monoclinic Bi<sub>3</sub>Fe<sub>2</sub>GaO<sub>9</sub> in Cc | r2SCAN+U | lowest optical phonon frequency ω<sub>opt</sub>(Γ) 56 cm^-1
monoclinic InSb<sub>3</sub>S<sub>6</sub> in C2/m | r2SCAN+rVV10 | lowest optical phonon frequency ω<sub>opt</sub>(Γ) 20 cm^-1 | highest zone-centre vibrational frequency including the LO shift 287 cm^-1 | mean polar phonon frequency 81 cm^-1
trigonal BaCdTe<sub>2</sub> in P3m1 | r2SCAN+rVV10 | lowest optical phonon frequency ω<sub>opt</sub>(Γ) 36 cm^-1 | maximum phonon frequency ω<sub>max</sub> 192 cm^-1
tapiolite-(Mn) (MnTa<sub>2</sub>O<sub>6</sub>) | r2SCAN+U | lowest optical phonon frequency ω<sub>opt</sub>(Γ) 37 cm^-1
TiTaVO6 in P-421m | r²SCAN | lowest optical phonon frequency ω<sub>opt</sub>(Γ) 38 cm^-1
triclinic TaV<sub>2</sub>O<sub>6</sub> in P1 | r2SCAN+U | lowest optical phonon frequency ω<sub>opt</sub>(Γ) 161 cm^-1
orthorhombic FeAlF<sub>5</sub> in Immm | r2SCAN+U | lowest optical phonon frequency ω<sub>opt</sub>(Γ) 26 cm^-1
tetragonal KCd<sub>2</sub>AlTe<sub>4</sub> in I-42m | r2SCAN+rVV10 | lowest optical phonon frequency ω<sub>opt</sub>(Γ) 24 cm^-1 | maximum phonon frequency ω<sub>max</sub> 340 cm^-1
monoclinic PHF<sub>4</sub> in P2<sub>1</sub>/c | r2SCAN+rVV10 | lowest optical phonon frequency ω<sub>opt</sub>(Γ) 24 cm^-1 | highest zone-centre vibrational frequency including the LO shift 2632 cm^-1
Na2Sn2Br3Cl3 in #146 | r2SCAN+rVV10 | lowest optical phonon frequency ω<sub>opt</sub>(Γ) 34 cm^-1 | highest zone-centre vibrational frequency including the LO shift 238 cm^-1 | mean polar phonon frequency 76 cm^-1
orthorhombic Nb<sub>2</sub>VO<sub>4</sub> in Pnnm | r2SCAN+U | lowest optical phonon frequency ω<sub>opt</sub>(Γ) 87 cm^-1
rhombohedral CaCo<sub>3</sub>Ti<sub>4</sub>O<sub>12</sub> in R3 | r2SCAN+U | lowest optical phonon frequency ω<sub>opt</sub>(Γ) 81 cm^-1
tetragonal NiNb<sub>2</sub>O<sub>6</sub> in P4<sub>2</sub>/mnm | r2SCAN+U | lowest optical phonon frequency ω<sub>opt</sub>(Γ) -101 cm^-1
NiSiO3 in R-3 | r2SCAN+U | lowest optical phonon frequency ω<sub>opt</sub>(Γ) 205 cm^-1
monoclinic SrW<sub>2</sub>O<sub>6</sub> in C2/m | r2SCAN+U | lowest optical phonon frequency ω<sub>opt</sub>(Γ) 88 cm^-1
cubic Sc<sub>3</sub>TiN<sub>4</sub> in Pm-3m | r²SCAN | lowest optical phonon frequency ω<sub>opt</sub>(Γ) 224 cm^-1 | maximum zone-center phonon frequency without the nonanalytic correction 579 cm^-1
orthorhombic LiGe<sub>3</sub>N<sub>4</sub> in Pbca | r2SCAN+rVV10 | lowest optical phonon frequency ω<sub>opt</sub>(Γ) 44 cm^-1 | highest zone-centre vibrational frequency including the LO shift 962 cm^-1
triclinic Cr<sub>2</sub>Ti<sub>3</sub>GeO<sub>11</sub> in P-1 | r2SCAN+U | lowest optical phonon frequency ω<sub>opt</sub>(Γ) 129 cm^-1
Pb4MgSeS4 in C2/m | r2SCAN+rVV10 | lowest optical phonon frequency ω<sub>opt</sub>(Γ) 43 cm^-1 | highest zone-centre vibrational frequency including the LO shift 300 cm^-1 | mean polar phonon frequency 77 cm^-1
orthorhombic Zr<sub>3</sub>SeS<sub>5</sub> in Pnma | r2SCAN+rVV10 | lowest optical phonon frequency ω<sub>opt</sub>(Γ) 14 cm^-1 | highest zone-centre vibrational frequency including the LO shift 405 cm^-1 | birefringence in the static limit 3.58 | lowest polar phonon frequency 96 cm^-1
La8LuSc5Al2O24 in P-1 | r²SCAN | lowest optical phonon frequency ω<sub>opt</sub>(Γ) 74 cm^-1 | highest zone-centre vibrational frequency including the LO shift 701 cm^-1 | mean polar phonon frequency 168 cm^-1
monoclinic ZrMo<sub>2</sub>O<sub>8</sub> in C2/m | r2SCAN+rVV10 (remark: relaxed again to a c axis 8% shorter than its try's) | lowest optical phonon frequency ω<sub>opt</sub>(Γ) 81 cm^-1
monoclinic Cu<sub>2</sub>MnTi<sub>2</sub>O<sub>8</sub> in C2 | r2SCAN+U | lowest optical phonon frequency ω<sub>opt</sub>(Γ) 121 cm^-1
hexagonal Pa<sub>2</sub>Fe<sub>3</sub>Co in P6<sub>3</sub>/mmc | r²SCAN | lowest optical phonon frequency ω<sub>opt</sub>(Γ) 54 cm^-1 | maximum zone-center phonon frequency without the nonanalytic correction 295 cm^-1